First-principles data

Within ωB97M-V//r2SCAN+rVV10, SiCl2 adsorbed on amorphous SiO2 with 4.1 OH per nm² (coverage 0.69 per nm², reacted: its Si on 1 O and 1 Si, inserted into a surface bond, and in the surface 1 Si-O bond opened) (remark: the same calculation in r2SCAN+rVV10 missed its lab check; one small patch, and a learned potential made the glass; the surface is metastable, as it has a lower form; other products may be lower) is found to have an E_ads for reactive adsorption from the gas phase (negative if exothermic) of -1.84 eV.
AlMe2Cl adsorbed on bare amorphous Al2O3 (coverage 0.90 per nm², reacted: split into AlC2H6 (on Al and O) and Cl (on Al), 1 Al-Cl bond opened) was studied in r2SCAN+rVV10 (remark: not checked against measurements; one small patch, and a learned potential made the glass; counts from the monomer, though the vapour can be largely dimers; other products may be lower), where its E_ads for reactive adsorption from the gas phase (negative if exothermic) equals -3.29 eV.
Si(100)-(2×1) with one H on each dimer atom and adsorbed N2O (coverage 0.85 per nm², reacted: split into N2 (unbound) and O (on Si), 1 N-O bond opened) was studied in rev-vdW-DF2//r2SCAN+rVV10 (remark: not checked against measurements; other products may be lower), where its E_ads for reactive adsorption from the gas phase (negative if exothermic) equals -4.24 eV.
ClF3 adsorbed on fluorinated monoclinic HfO2(001), with 7.6 bridging F per nm² (coverage 0.95 per nm², reacted: split into F2Cl (on O) and F (on Hf), 1 Cl-F bond opened) was studied in ωB97M-V//r2SCAN+rVV10 (remark: not checked against measurements; one of several forms of this termination; the surface is metastable, as it has a lower form; other products may be lower), where its E_ads for reactive adsorption from the gas phase (negative if exothermic) equals -1.72 eV.